Calculated properties

dimerized Si(100)-(2×1) slab with one Si–NH₂ and one Si–H bond per dimer (all Si–NH₂ on the same side of the row), band of the wag of NH2 bonded to Si (mixed with the Si-N stretch of NH2 bonded to Si; 4 modes per cell) at the reacting site before the step N-H* + MoO2Cl2 → N-MoO2Cl* + HCl, 1.2 nm² supercell
functional: r2SCAN+rVV10
lowest harmonic normal-mode frequency within the band: 527 cm-1
upper end of the band's harmonic frequency range: 547 cm-1